{"compound": "GeSi2", "space_group": "Cm", "method": "LDA", "calculated lowest direct bandgap [eV]": 0.964}